DFT results

| Formula | Space group | System | Method | Remark | Result |
|---|---|---|---|---|---|
| CaRh2GaSi | P4/nmm | - | PBEsol | without LO-TO splitting | top zone-centre optical mode 431 cm-1 |
| Rh5CoAl4(110) surface | P4/mmm | 8.3 Å thin film | PBEsol | - | density of states within about 0.2 eV of the Fermi energy 0.699 states/eV per atom; spin polarization near the Fermi level -27.86 %; highest spin magnetic moment among all atomic sites 2.085 Bohr magnetons |
| CrMnCoSi | F-43m | - | r²SCAN | doubtful; without LO-TO splitting | top zone-centre optical mode 333 cm-1 |
| Fe4Ni5PtCu2 | I4/mmm | - | r²SCAN | - | net spin moment 1.2 Bohr magnetons per atom |